First-principles data

- C2H6Cl5TaTe (#36), at a pressure of 1 GPa: r2SCAN+rVV10 hole mass (harmonic mean over directions) 1.498 m_e
- GaBSb2 (#39): rev-vdW-DF2 energy of formation 0.47 eV/atom
- ZnCaAsI (#166), [1-100], [0001] shear strain component = +5.4%: LDA mean electron mass 0.14 m_e
- L12 Rh3V: TM density of states within about 0.2 eV of the Fermi level 0.573 states/eV per atom, mean Fermi velocity 4.874 10⁵ m/s
- ordered Zn0.25Hg0.75Te (#215): PBEsol bulk modulus 44 GPa
- SnPb4Se3Te2 (#107), +2% biaxial (001) strain at constant perpendicular cell length: r2SCAN energy relative to the unstrained cell 9.071 meV/atom, mean in-plane stress, positive in tension 2.202 GPa
- NiPd2Fe (P4/mmm): optB88-vdW+SOC net moment 1.11 μB/atom
- Bi4MgPd3Sr2 (#115): SevenNet-0 (machine-learned potential) volume 27.0 Å³/atom
- In2Cu2MgS5 (#1): PET-OMAD-S (machine-learned potential) volume 21.1 Å³/atom
- GaCu2Mg (#119): LDA density of states within about 0.2 eV of the Fermi level 0.290 states/eV per atom, mean Fermi velocity 9.099 10⁵ m/s
- Heusler Zn2AgAu: r2SCAN density 11.64 g/cm³, mean distance to the nearest neighbour 2.722 Å, lattice constant a 6.287 Å, mean distance from the Au site to its 8 nearest neighbours 2.722 Å; vs expt.: a = 6.296 Å (L2_1 Cu2MnAl type, slow cooled to room temperature)
- Cu7Ir3 (#8): PBEsol computed band gap 0.00 eV
- Al8Cu3Ru (#21), under biaxial strain of +1.2% in the (010) plane: MACE-MPA-0 (machine-learned potential) volume 15.4 Å³/atom
- MoP2 (#36), under biaxial strain of +0.8% in the (001) plane: HSE06 volume 14.6 Å³/atom
- Ni3Pt2Si4 (#156): HISS (remark: doubtful: it relaxed to a cell whose proportions differ from the given one's by over 8%) density of states within about 0.2 eV of the Fermi level 0.231 states/eV per atom
- Pd5Mn (#38), uniaxially strained by +1.5% along [100], zero transverse strain: HSE06 net moment 0.07 μB/atom